Simulation summary

The reaction O-ZnEt* → O-ZnH* + CH2=CH2 (β-hydride elimination; following O-H* + ZnEt2 → O-ZnEt* + C2H6; the grafted Zn is bonded to one O and one OH of the surface) on hydroxylated wurtzite ZnO(0001) with 5.6 bridging OH/nm² (1.08 nm² cell) was studied in r2SCAN+rVV10 (remark: the polar slab has an unscreened field), where its Zn-H internuclear distance across the new bond in the optimized product structure equals 1.64 Å.